Calculated properties

trigonal Y6ZnGe2S14 in P3 by r²SCAN → formation energy per atom -1.75 eV atom⁻¹